Computed values

Y₄SiSbTe₂ in P2/m, neutral Si_Te (site 1 of 2), 32 atoms/cell / DFT (r2SCAN) / density of states within about 0.4 eV of the Fermi level: 0.202 states/eV per atom
Y₃AgAl₃Ge₂ in P31m, neutral V_Y, 27 atoms/cell / hybrid DFT (HSE06) / density of states within about 0.4 eV of the Fermi level: 0.350 states/eV per atom
MgCu₉In₂ in C2/m / vdW-DF2 / density of states within about 0.4 eV of the Fermi level: 0.355 states/eV per atom
La₂TiIr₃Si₄ in P4̄m2 / SOGGA / density of states within about 0.4 eV of the Fermi level: 0.657 states/eV per atom
RuCo₂Ni₃Al₆ in Pmm2 / BLYP / density of states within about 0.4 eV of the Fermi level: 0.424 states/eV per atom / spin polarisation near the Fermi level: 2.59 % / largest spin moment on one atom: 0.491 μB
Ca₂Mg₃Ga in R3̄m / DFT-PBEsol / density of states within about 0.4 eV of the Fermi level: 0.622 states/eV per atom
MgHfTiAg in Cmm2 / DFT-PBEsol / density of states within about 0.4 eV of the Fermi level: 0.691 states/eV per atom / shear modulus (Hill average): 45.71 GPa / Young's modulus (Hill average): 117.0 GPa / Poisson's ratio (Hill average): 0.279 / longitudinal speed of sound in a polycrystal: 4.348 km/s / transverse speed of sound in a polycrystal: 2.406 km/s
Pd5Si in Cmcm / HISS / density of states within about 0.4 eV of the Fermi level: 0.408 states/eV per atom
Sc₄InGa in Amm2 / r2SCAN+SOC / density of states within about 0.4 eV of the Fermi level: 1.114 states/eV per atom
Y₈As₄PSe₃ in R3̄m / hybrid DFT (HSE06) / density of states within about 0.4 eV of the Fermi level: 0.254 states/eV per atom
Ba₃SrIr₈Cu₂Sb₆ in Fmm2 / DFT (r2SCAN) / density of states within about 0.4 eV of the Fermi level: 0.543 states/eV per atom / energy of mixing from Sr2Ir4CuSb3 and Ba2Ir4CuSb3 in the P-4m2 structure: 0.923 meV/atom
La₂ZnIn in P4/mmm, neutral In_Zn, 32 atoms/cell / hybrid DFT (HSE06) / density of states within about 0.4 eV of the Fermi level: 0.669 states/eV per atom
Co₂Pt₅Ni₅ in C2/m / DFT (r2SCAN) / density of states within about 0.4 eV of the Fermi level: 0.956 states/eV per atom / spin polarisation near the Fermi level: -62.78 % / largest spin moment on one atom: 2.156 μB
Hf₄Zr₃CN₆ in Cm, F_N (site 6 of 6), 1 out of 18 / HSEsol / density of states within about 0.4 eV of the Fermi level: 0.259 states/eV per atom
LaYOs₄ in F4̄3m, Sr_Y, 1 out of 4 / BLYP / density of states within about 0.4 eV of the Fermi level: 1.112 states/eV per atom
Ti2NbIn in Fm-3m, Zn substituting for In, 1 in 8 / DFT (r2SCAN) / density of states within about 0.4 eV of the Fermi level: 0.945 states/eV per atom